Within DFT-PBEsol, the (110) face of tetragonal MoRh2Al (No. 123) (thickness t = 4.0 Å) is found to have a specific surface energy of 2.64 J/m^2.
The (110) face of tetragonal Ta5Mo (No. 123) (thickness t = 6.9 Å) was studied in HISS (remark: doubtful: it includes the strain energy of another functional's geometry), where its specific surface energy equals 2.93 J/m^2.